First-principles data

With optB88-vdW//rev-vdW-DF2, we obtain for the reaction Ru(PhEt)* → Ru(cyclo[C(CH2CH2)CHCHCHCHCH])* + H* on Ru(10-15) precovered with 13.3 O per nm² (1.35 nm² cell, PhEt: ethylbenzene) (remark: the same calculation in rev-vdW-DF2 missed its lab check on clean surfaces' barriers; the surface itself rearranges; the search may have missed a lower arrangement of the layer) an activation barrier from the adsorbed reactant of 2.25 eV.
Calculations on a C atom (in C4H10N; bonded to 3 H and C; one of 2 alike) of the adsorbed product of the step SiH2(NEt2)2 → SiH2(NEt2)* + NEt2* on bare TiN(100) surface (adsorption density 0.86 nm⁻²) with RPBE ΔSCF on r2SCAN+rVV10 geometries (remark: its lab check passed, but had no case like this; the program warned about the relaxation's electronic state; the product may have lower forms; the hole is probably overscreened in this small cell) yield a core-level C 1s binding energy (from the Fermi level, calibrated to one measured line) of 285.72 eV.
With optB88-vdW//rev-vdW-DF2, we obtain for *CH3O → *HCHO + *H on NiAl(100) (Al-terminated) (remark: not checked against measurements) a reaction energy (each species adsorbed separately) of -0.14 eV.
With RPBE//rev-vdW-DF2, we obtain for the reaction Si2H6* → 2 SiH3* on Rh(211) precovered with 1.7 hfac per nm² (1.78 nm² cell, hfac: hexafluoroacetylacetonate) (remark: an adsorbed state may be short-lived; the layer has a lower arrangement that the search missed; the layer rearranges into a higher form than its reference, and a lower one may exist; the search may have missed a lower arrangement of the layer; the path may rise further; only an estimate, as no saddle converged) a reverse activation barrier from the separately adsorbed products of 4.73 eV.
Calculations on the reaction La* + Cl* + iPrOH(g) → La(OiPr)* + HCl(g) at a top La atom (originally bonded to 8 Cl) on LaCl3(10-10) facet (surface unit cell of 1.96 nm²) with rev-vdW-DF2//r2SCAN+rVV10 (remark: not checked against measurements) yield a reaction energy of the ligand's uptake of 0.32 eV.
With PBE0-D3(BJ)/SMD//B3LYP-D4, we obtain for the aqueous cleavage of the Si-Si bond of SiHF2-SiH3 (a cluster model of silicon) by water (helped by NH3) (3 further explicit waters, etchant at 1 mol/L, associative path) (remark: this method missed its lab check) a Gibbs energy barrier at 25 °C (largest rise from the reactants or any minimum reached first) of 52.8 kJ/mol and a log10 of the Eyring rate per bond in s⁻¹ (25 °C, 1 mol/L of etchant) of 3.5.
Calculations on an In atom (bonded to 6 O; 3.98 Å from the defect) at an O vacancy (charge +2; the missing O was bonded to 4 In; nearest metals In at 2.2 Å, In at 2.3 Å, In at 2.4 Å, In at 2.8 Å and Zn at 3.2 Å) in amorphous ternary oxide containing indium and zinc in a mole ratio of 1 to 1 with r²SCAN (remark: not checked against measurements; a learned potential made the glass; without the cell's charged background, about 0.2 eV higher per unit of positive charge; with the core hole its sign may differ) yield an initial-state In 1s binding-energy shift (relative to its element's mean in the defect-free film) of 0.11 eV and an initial-state In 1s binding-energy shift (relative to the same atom without the defect) of 0.22 eV.
Calculations on the aqueous reaction HF + H5FO9Si6 (SMILES F[Si]12O[SiH]3O[SiH]4O[SiH](O3)O[SiH](O[SiH](O4)O1)O2) → H6F2O9Si6 (SMILES O[SiH]1O[SiH]2O[SiH](O1)O[SiH]1O[SiH](O2)O[Si](F)(F)O1) (undissociated molecules at 1 mol/L in pure water, no explicit solvent) with DLPNO-CCSD(T)/CBS//B3LYP-D4 plus ωB97M-V/SMD solvation (remark: checked against only a few measurements; the continuum hydrates HF too weakly) yield a Gibbs energy of reaction at 25 °C of -13.9 kJ/mol.
Calculations on SiHCl3(a) → SiCl3(a) + H(a) on Si-terminated TaSi2(10-12) predosed to a coverage of 7.9 Br atoms/nm² (1.53 nm² surface supercell) with optB88-vdW//rev-vdW-DF2 (remark: the same calculation in rev-vdW-DF2 missed its lab check on clean surfaces' barriers; the surface itself rearranges; the layer has a lower arrangement that the search missed; the barrier may be too high, as the path starts above the reactants' lowest state; the layer rearranges into a higher form than its reference, and a lower one may exist; may include a further rebuilding of the surface) yield an activation barrier from the adsorbed reactant of 2.17 eV.
With PBEsol ΔSCF on r2SCAN+rVV10 geometries, we obtain for an O atom (in C6H14AlO2; bonded to C and Al; accepting an H bond from O; one of 2 alike) of the adsorbed product of the step O-H* + Al(OiPr)3 → O-Al(OiPr)2* + iPrOH on hydroxylated α-Al2O3(0001), with 15.3 bridging OH per nm² (coverage 0.73 per nm²) (remark: not checked against measurements; the product may have lower forms) a core-level O 1s binding-energy shift (relative to O bonded to C and Al in gaseous Al(OiPr)3) of -2.11 eV.
With LAK on r2SCAN geometries, we obtain for an In atom (bonded to 5 O; 3.33 Å from the defect) at interstitial H (charge +1; as a hydroxyl; nearest metals In at 2.5 Å, In at 2.6 Å, In at 2.7 Å, In at 2.8 Å and Zn at 2.9 Å) in amorphous ternary oxide containing indium and zinc in a mole ratio of 5 to 1 (remark: such values missed their lab check, which had only other elements; a learned potential made the glass) a quadrupole coupling C_Q of ¹¹⁵In of 117 MHz.
Calculations on Fe cluster with 3 atoms on Cu(100) (most stable horizontal arrangement) with r2SCAN+rVV10 yield a shortest Fe-Fe distance within the cluster of 2.30 Å, a shortest distance to a surface Cu atom of 2.36 Å, a net Bader charge on the cluster of 0.65 e, a net Hirshfeld spin moment on the cluster of 9.8 μB and an adhesion energy against the free cluster frozen in this shape (positive if bound) of 6.86 eV.
Calculations on Ga_Ge–Si_Ge in argutite (GeO2) (charge +1, spin 1, about Cs symmetry, nucleus: Ga with 6 O at 1.87 to 2.10 Å, part of the defect, 2.1 Å from the atom with the most spin) with HSE06 yield a quadrupole coupling eQVzz/h of ⁶⁹Ga of 26.5 MHz, a field-gradient asymmetry η of 0.23, a net spin on the atom (in its Voronoi cell) of -0.011 electrons, a net s spin on the atom (in its PAW sphere) of -0.004 electrons, a net p spin on the atom (in its PAW sphere) of -0.009 electrons and a net d spin on the atom (in its PAW sphere) of -0.003 electrons.
Calculations on polar orthorhombic (Pca21) Hf0.75Zr0.25O2 with Gd on 6.25% of the cation sites and compensating vacancies on 1.56% of the O sites (stress-free, one quasi-random Hf23Zr7Gd2O63 cell) with r²SCAN (remark: not checked against measurements; 4f levels left out) yield a calculated band gap (counting any defect levels) of 3.9 eV.
Calculations on the gas-phase protolysis MoH(O)2Cl + H2 → MoH2(O)2 + HCl with collision-limit rate theory on PBE0-D3(BJ)//ωB97X-D3(BJ) (remark: the same calculation in ωB97M-V missed its lab check on rates; no saddle was found, and the real rate may be far lower) yield a log10 of an upper bound on the rate constant in cm³ molecule⁻¹ s⁻¹ (100 °C, high-pressure limit) of -28.0, a log10 of an upper bound on the rate constant in cm³ molecule⁻¹ s⁻¹ (200 °C, high-pressure limit) of -23.9, a log10 of an upper bound on the rate constant in cm³ molecule⁻¹ s⁻¹ (300 °C, high-pressure limit) of -21.2 and a log10 of an upper bound on the rate constant in cm³ molecule⁻¹ s⁻¹ (400 °C, high-pressure limit) of -19.3.
Calculations on Pd on C's site in C in Fd-3m (charge +2, atom: C with 3 C at 1.50 Å and 1 Pd at 1.85 Å, 1.9 Å from the defect) with PBEsol ΔSCF on r2SCAN geometries (remark: such values missed their lab check; one k-point can split like atoms by about 0.3 eV) yield a core-level C 1s binding-energy shift (relative to the perfect crystal) of 1.49 eV.
With PBEsol ΔSCF on HSE06 geometries, we obtain for a Si atom (bonded to 4 O at 1.61 to 1.64 Å; 4.2 Å from the defect's centre; 2.5 Å into the amorphous SiO2 from the interface at the Si face (0001) of 4H-SiC) at a regular C-C bond with added F (charge +1; 0.2 Å into the 4H-SiC from the interface at the Si face (0001) of 4H-SiC) in a stack of SiO2 on the polar faces of 4H-SiC (model 4) (remark: atoms' shifts narrowly missed their lab check; one small model of the interface; the passivant doesn't stay bonded at the defect; a bond of the stack has broken; the named bond stays whole, and another breaks; the frozen core made Si's shifts 12% too large in test molecules; includes this model's interface dipole) a core-level Si 2p binding-energy shift (relative to the mean line inside the 4H-SiC without the defect) of 2.81 eV, an initial-state part of the Si 2p shift (relative to the mean line inside the 4H-SiC without the defect) of 1.50 eV and a final-state (screening) part of the Si 2p shift (relative to the mean line inside the 4H-SiC without the defect) of 1.31 eV.
Calculations on a freestanding 2.9 nm (0001) film of hexagonal Re in P6_3/mmc (13-atomic-layer-thick film) with PBEsol + non-self-consistent spin-orbit coupling on rescaled r2SCAN geometries (remark: a lower magnetic state may have been missed) yield a density of states at the Fermi level of 0.670 states/(eV atom).
With r²SCAN, we obtain for Nb_Hf–O_i in m-HfO2 (charge -1, atom: Hf with 8 O at 2.04 to 2.36 Å, 2.2 Å from the defect) a Bader charge of Hf (ground state) of 2.65 e and a change in the Bader charge of Hf (from the perfect crystal) of 0.00 e.
Calculations on the reaction Si-C + CH3OH → Si-OCH3 + H-C of one molecule with one Si-C bond in amorphous SiC:H dielectric whose H atomic fraction is 42% (represented by Si40C44H60) (one 1.91 Å Si–C bond chosen for a low transition state, attacked Si bonded to 1 H and 3 C, leaving C bonded to 1 H and 3 Si at 101°, 103° and 131° to the bond) with transition-state theory on r2SCAN+rVV10 (remark: not checked against measurements; the glass is a bond-switching model; no tunnelling or back reaction) yield a log10 of the prefactor in s⁻¹ (including the zero-point term, 900 °C) of 12.4.
Calculations on an O vacancy with added H and OH near the interface of SiO2 on Si0.75Ge0.25(001) strained to Si (d_int = 0.3 Å (in Si0.75Ge0.25, from interface #1)) with HSE06 (remark: one site in one model; shallow levels aren't counted; a lower structure may be missing) yield a stable charge across the gap of Si0.75Ge0.25 of 0.00 e.
Calculations on the gas-phase ligand exchange Ni(tmeda)Cl2 + SiH2I2 → Ni(tmeda)ClI + SiH2ClI (tmeda: tetramethylethylenediamine) with ωB97X-D3(BJ) yield a Ni-I distance (new bond in the first product) of 2.52 Å, a Ni-I Mayer bond order (new bond in the first product) of 0.90, a Hirshfeld charge on the Ni in the first product of 0.24 e, a Si-Cl distance (new bond in the second product) of 2.04 Å, a Si-Cl Mayer bond order (new bond in the second product) of 1.18 and a Hirshfeld charge on the Si in the second product of 0.30 e.
Calculations on a free-standing (001) slab of polar orthorhombic (Pca21) ZrO2 with 6 cation layers (polar axis c, with 1 × (O added as a peroxide) on each face per 27 Å² cell, faces named by its polarization as cut) with HSE06 on r2SCAN+rVV10 geometries (remark: not checked against measurements; the film left that phase as it relaxed, and what it became depends on the search; rough, as the bare film leaves this phase) yield an energy change from the bare film (per O added as a peroxide, taking up O2, negative if favorable) of 0.269 eV.
Calculations on cubic SrTiO3 (Pm-3m) with W on 12.5% of the Ti sites (2.1×10²¹ cm⁻³) (periodic array of neutral dopants, at the undoped r2SCAN lattice, no spin-orbit coupling) with HSE06 on r2SCAN geometries (remark: not checked against measurements) yield a number of free electrons per dopant of 2 and a calculated band gap of the undoped host of 3.307 eV.
Calculations on Si3H8* → SiH3SiH2SiH2* + H* on NbSi2(10-12), Si-terminated, 7.8 CH3O nm⁻² precoverage (1.53 nm² surface supercell) with r2SCAN+rVV10//rev-vdW-DF2 (remark: the same calculation in rev-vdW-DF2 missed its lab check on clean surfaces' barriers; the barrier may be too high, as the path starts above the reactants' lowest state; the surface itself rearranges; the layer rearranges into a higher form than its reference, and a lower one may exist; it binds differently on the clean surface) yield an energy of the transition state less that on the clean surface, both relative to the gas of 3.07 eV.
With rev-vdW-DF2, we obtain for subsurface O_i in W(110) (3 O adatoms per cell (5.3 nm⁻²), the most weakly bound one moved to its preferred site between 2.15 and 4.3 Å deep while the rest remain adsorbed) (remark: this method missed its lab check on pure metals; not fully relaxed) an energy relative to O on the surface of 4.62 eV.
Calculations on interstitial B at the (112)[1-10] symmetric tilt grain boundary in C11b MoSi2 (1.22 solutes per nm² of boundary) with RPBE (remark: not checked against measurements) yield a segregation energy from the same sort of site in bulk MoSi2 (negative if bound) (most stable site) of -1.37 eV.
With ωB97M-V/SMD//B3LYP-D4, we obtain for the first intermediate in the aqueous cleavage of the Si-C bond of SiF3-CH2OH (a cluster model of a low-k film, as made or after a plasma) by HF2⁻ (3 further explicit waters, etchant at 1 mol/L, associative path; at this point: adduct) a Si-C Wiberg bond order (bond to the leaving group) of 0.75, an intrinsic atomic orbital charge on the central Si of 1.94 e and an intrinsic atomic orbital charge on the leaving C of -0.49 e.
With rev-vdW-DF2, we obtain for Co(EtCp)2 adsorbed on Si-terminated CoSi2(111) precovered with 8.1 H per nm² (1.49 nm² cell) (remark: the layer has a lower arrangement that the search missed) a net Bader charge on the adsorbate of -0.39 e, a work function change on adsorption of -0.47 eV and a highest harmonic wavenumber of the adsorbate of 3147 cm-1.
With RPBE//rev-vdW-DF2, we obtain for fluorine abstraction from adsorbed Al(N(CH3)2)2F by the aluminum/ruthenium-terminated (110) face of RuAl to leave Al(N(CH3)2)2 and F on the surface (remark: this method puts whole depositions too far uphill) a reaction energy (each species adsorbed separately) of 1.25 eV.
Calculations on the point defect Al_Ir in orthorhombic IrSi in Pnma (chemical potentials bounded by the elemental phases or spontaneous vacancy formation, competing compounds not considered) with RPBE on r2SCAN geometries (remark: not checked against measurements) yield a solution energy (Ir-rich, Al from bulk Al) of 0.34 eV and a solution energy (Si-rich, Al from bulk Al) of -0.99 eV.
Calculations on the point defect Sb_Hf in cubic CHf in Fm-3m (chemical potentials bounded by the elemental phases or spontaneous vacancy formation, competing compounds not considered) with RPBE on r2SCAN geometries (remark: not checked against measurements) yield a solution energy (Hf-rich, Sb from bulk Sb) of 5.81 eV and a solution energy (C-rich, Sb from bulk Sb) of 4.69 eV.